| Crystal | Space group | Case | Method | Remark | Result |
|---|---|---|---|---|---|
| InAlN2 | R3m, rhombohedral | uniaxial strain ε = +1.6% along [0001] | PBE+D3 | - | direction-averaged hole mass mh (harmonic mean) 0.267 m₀; E_strained − E_unstrained 3.111 meV/atom; σ (uniaxial, tension positive) 4.756 GPa |
| KNa2PS4 | I-42m | - | LDA | - | direction-averaged hole mass mh (harmonic mean) 1.257 m₀; elastic stiffness c11 62.95 GPa; elastic stiffness c12 20.65 GPa; elastic stiffness c13 17.89 GPa; elastic stiffness c33 36.69 GPa |
| GeSi5C6 | P3m1, trigonal | ε = +3% along [11-20], all other strain components zero | GFN1-xTB (tight binding) | - | direction-averaged hole mass mh (harmonic mean) 0.917 m₀; E_strained − E_unstrained 11.91 meV/atom; σ (uniaxial, tension positive) 10.86 GPa |
| LaLuF6 | P2/m, monoclinic | - | PBE | doubtful | direction-averaged hole mass mh (harmonic mean) 5.774 m₀ |